First-principles data

gas-phase dissociation IrMe(CO)3⁺ → IrMe(CO)2⁺ + CO
functional: ωB97M-V//ωB97X-D3(BJ)
remark: not checked against measurements; far from the other functionals
dissociation energy at 0 K: 1.46 eV

the gas-phase dissociation MgCl(OEt)⁻ → Mg(OEt)⁻ + Cl
functional: ωB97M-V//ωB97X-D3(BJ)
remark: not checked against measurements
dissociation energy at 0 K: 4.20 eV

Br⁻ formation from gas-phase FeBr2(CO)4⁻ by neutral loss of FeBr(CO)4
functional: ωB97M-V//ωB97X-D3(BJ)
remark: not checked against measurements
dissociation energy at 0 K: 1.20 eV

gas-phase reaction SiFCl2⁻ → SiCl2⁻ + F
functional: ωB97M-V//ωB97X-D3(BJ)
remark: not checked against measurements
dissociation energy at 0 K: 6.31 eV